According to rev-vdW-DF2, surface decomposition of SiCl3CH2CHCH2* to SiCl2CH2CHCH2* + Cl* on the Si termination of NiSi2(111) (remark: not checked against measurements) has a reaction energy for separately adsorbed reactants and products of -0.85 eV.
At the B3LYP-D4/C-PCM level, the aqueous cleavage of the Si-O bond of Si(CH3)3-OSiH3 (a cluster model of a low-k organosilicate) by HO2⁻ (keeping its O-O bond) (microsolvated by 3 extra waters, 1 mol/L etchant, associative route) (remark: this method missed its lab check) shows a free energy rise between the two structures that determine the ωB97M-V barrier (25 °C) of 78.2 kJ/mol.
At the r2SCAN + defect scattering theory level, off-center N on the Al site in tetragonal Os2Al3 in I4/mmm, No. 139 (Al 4e site) (remark: not checked against measurements; spin-orbit coupling would change it; another form has nearly the same energy) shows an average residual resistivity per at.% over crystal directions, dilute limit of 32.7 μΩ cm per at.%, an a-axis residual resistivity per atomic percent in the dilute limit of 18.7 μΩ cm per at.% and an out-of-plane (c-axis) residual resistivity per at.%, dilute limit of 60.9 μΩ cm per at.%.
According to optB86b-vdW on r2SCAN geometries, the point defect Mn_Ti in orthorhombic TiSi2 (titanium disilicide) in Fddd, No. 70 (chemical-potential range limited by precipitation of the pure elements or by vacancies forming spontaneously, without other compounds as competing phases) (remark: not checked against measurements) has a solution energy of Mn under Ti-rich conditions, relative to bulk Mn of 1.10 eV and a solution energy of Mn under Si-rich conditions, relative to bulk Mn of -0.55 eV.
At the r2SCAN+rVV10 level, the etch step *Ni + *OH + HBr(g) → *Ni-Br + H2O(g) (HBr turning OH into H2O; once the site has reacted with 1 HBr) on bare NiO(100) (1.38 nm² cell) (remark: no Hubbard U) shows an interatomic Ni-Br distance in the activated complex (bond made by the reaction) of 2.58 Å, an interatomic O-H distance in the activated complex (bond made by the reaction) of 1.37 Å, a bromine-hydrogen distance in the transition-state geometry, for the bond that breaks of 1.61 Å, an O–Ni separation at the saddle point (shortest of 3 bonds broken in the reaction) of 2.21 Å, an O–Ni separation at the saddle point (longest of 3 bonds broken in the reaction) of 2.27 Å and a ν_imag of the transition state (lower bound) of 485 cm^-1.
According to BEEF-vdW on rescaled rev-vdW-DF2 geometries, Mg-doped Cu(110) (one substitutional Mg in the topmost layer) (remark: the same calculation in rev-vdW-DF2 missed its lab check on pure metals) has a Mg-for-Cu substitution energy vs. solid magnesium and copper of -0.62 eV and an impurity segregation energy, E(this site) − E(same site type 3.7 Å deep) of -0.50 eV.
According to rev-vdW-DF2//r2SCAN+rVV10, the reaction [C6H5S]* + Ru(EtCp)2 → EtCp* + [C6H5S]Ru(EtCp) (Ru(EtCp)2 = bis(ethylcyclopentadienyl)ruthenium) at a full inhibitor layer of benzenethiol (bound by PhSH → C6H5S* + ½ H2; 2.8 per nm²) on bare TiN(100) slab (supercell area of 1.78 nm²) (remark: not checked against measurements) has an energy of the separated products relative to the separated reactants of 2.59 eV.
At the r2SCAN-D4//ωB97X-D3(BJ) level, the gas-phase dissociative ionization e⁻ + Si(nPr)Cl → SiCl⁺ + nPr + 2 e⁻ (remark: not checked against measurements) shows a thermochemical threshold E_th(0 K) of 10.18 eV.
At the ωB97X-D3(BJ) level, gaseous MnOF⁻ (sextet, anion of: fluorooxomanganese) shows a d(Mn–O) of 1.706 Å, a d(Mn–F) of 1.916 Å and a θ(F–Mn–O) of 180 degrees.
At the B3LYP-D4/C-PCM level, the wet-chemical oxidation of the germanium–silicon bond in Ge(SiH3)(OH)2–SiH3 (SiGe cluster model) by aqueous peracetic acid (multistep oxidation in 1 M etchant with 3 extra explicit solvent waters) (remark: this method missed its lab check; ωB97M-V's barriers for Ge and SiGe are far above those from measured etch rates) shows a free energy rise between the two structures that determine the ωB97M-V barrier (25 °C) of 67.9 kJ/mol.
At the rev-vdW-DF2//r2SCAN+rVV10 level, the reaction La(PMe3)2* + 3 Cl* → La vacancy + LaCl3(PMe3)2(g) at a top La atom (originally bonded to 8 Cl) on LaCl3 (10-10) surface (cell area 1.96 nm²) (remark: not checked against measurements; a state may be metastable) shows an etch product desorption energy of 3.44 eV.
According to r²SCAN, an O atom (bonded to 3 In and 1 Ga; 2.95 Å from the defect) at an O vacancy holding two H (charge +2; as one H on metal and a hydroxyl; the missing O was bonded to 4 In; nearest metals In at 2.0 Å, In at 2.3 Å, In at 2.4 Å, In at 2.7 Å and In at 3.6 Å) in amorphous In-Ga-Zn oxide (In:Ga:Zn = 2:1:1) (remark: such values missed their lab check; a learned potential made the glass) has a ¹⁷O quadrupole coupling C_Q (eQV_zz/h) of 2.75 MHz and a quadrupolar asymmetry parameter η_Q of 0.83.
According to r2SCAN+rVV10, the band of the bend of SiH bonded to Ge and two Si (2 modes per cell) at the reacting site before the step Cl* + H* → HCl(g) (at two bonded surface atoms (Ge-Cl and Ge-H)) on otherwise H-covered Si(110) (1.3 nm² cell) has a harmonic frequency ω of the band's lowest-frequency mode of 623 cm^-1 and a harmonic wavenumber of the highest mode in the band of 631 cm^-1.
At the r2SCAN+rVV10//rev-vdW-DF2 level, the reaction Ru(Me-amd)2(CO)2(g) + 6 Al(CH3CH(CH2)CH3)3(g) → RuAl6(s) + 6 CH3CH(CH3)CH3(g) + 25/2 CH3C(CH2)CH3(g) + 2 CH3CHNCH3(g) + 2 CO(g) + 2 NH3(g) (Me-amd: N,N'-dimethylacetamidinate) (remark: this method missed its lab check, putting depositions too far uphill) shows a ΔE_el for the reaction of 3.23 eV, a Gibbs free energy of reaction at 200 °C and 1 bar partial pressure of each gas of -10.39 eV, a Gibbs free energy of reaction at 300 °C and 1 bar partial pressure of each gas of -13.02 eV and a Gibbs free energy of reaction at 400 °C and 1 bar partial pressure of each gas of -15.62 eV.
According to scalar-relativistic r2SCAN, the Ne–Br pair (neutral atoms, isolated) (lowest unrestricted SCF solution located) has a net number of unpaired electrons at 0.45 Å of 1, a net number of unpaired electrons at 0.5 Å of 1, a net number of unpaired electrons at 0.6 Å of 1, a net number of unpaired electrons at 0.7 Å of 1, a net number of unpaired electrons at 0.8 Å of 1 and a net number of unpaired electrons at 0.9 Å of 1.
At the r2SCAN+rVV10 level, one CH4 molecule in organosilica glass (SiCOH) with equimolar CH3 and Si (model composition Si22C22O33H66) (energetically preferred site in one glass model, centered 2.48 Å from the nearest atom of the unperturbed network, closest approach H–H at 2.23 Å, guest at rest) (remark: the glass is a bond-switching model) shows a harmonic wavenumber ν̃ of the 13th highest guest mode in a rigid glass matrix of 130 cm^-1 and a harmonic wavenumber ν̃ of the 14th highest guest mode in a rigid glass matrix of 120 cm^-1.